Simulation summary

Formula	Symmetry	System	Method	Lowest optical phonon at the zone centre (negative if imaginary) [cm⁻¹]
Sn₇Si₅	C2	-	r2SCAN	52.75
CdHgTe₂	P3m1	-	PBEsol	22.79
ZrMoCN	P3m1	-	PET-MAD-S 1.6 (machine-learned potential)	137.8
In₂PAs	P-4m2	-	r2SCAN	60.71
hafnium titanate	P2₁/c	-	PET-MAD-S 1.6 (machine-learned potential)	-150.2
In₂Ga₃P₅	R3m	-	PET-OMat-S (machine-learned potential)	41.87
hexagonal H₂CdO₂	-	(0001)-plane biaxial strain: -2.4%	LDA	236.5
SnZr₂GeO₈	P-4m2	-	MACE-MPA-0 (machine-learned potential)	-122.4
Sn₂SSe	R-3m	-	MACE-MPA-0 (machine-learned potential)	15.15
SrAg₃AuSb₂	R3m	-	MACE-MPA-0 (machine-learned potential)	31.54
Ba4PbSn5O15	P4/mmm	-	MACE-MPA-0 (machine-learned potential)	-94.38
WMoSe₄	P-6m2	(0001)-plane biaxial strain: +3%	vdW-DF-cx	25.11